Rh6ScSiAs3 (P-6m2, No. 187)
functional: DFT-r2SCAN
occupation n_3d per Sc atom: 1.8
occupied Sc 3d band center relative to the Fermi level: -2.82 eV
occupation n_4d per Rh atom: 8.3
occupied Rh 4d band center relative to the Fermi level: -3.07 eV
occupation n_3p per Si atom: 2.7
occupied Si 3p band center relative to the Fermi level: -4.82 eV